{"compound": "aluminium nitride", "system": "complex formed by substitutional Be on the Al site and substitutional Mg on the Al site, charge -1, spin 1/2, about Cs symmetry, nucleus: Al with 4 N at 1.87 to 1.92 Å, 2.79 Å from the atom with the most spin", "method": "DD-PBE0 on HSE06 geometries", "remark": "the sign means little, as η is near 1", "quadrupole coupling constant C_Q(²⁷Al) [MHz]": 3.78}
{"compound": "α-aluminium oxide", "system": "substitutional Mo on the Al site, charge +2, spin 1/2, about C1 symmetry, nucleus: Al with 6 O at 1.85 to 1.98 Å, 3.57 Å from the atom with the most spin", "method": "r2SCAN on HSE06 geometries", "quadrupole coupling constant C_Q(²⁷Al) [MHz]": -1.62, "site spin magnetisation (Voronoi-cell integration) [electrons]": 0.003}